When Hf substituting for Ca in Ca6Ag16N [Im-3m] (1 in 12) is calculated with PET-OMat-S (machine-learned potential), the ΔE_sub is 1.1 eV.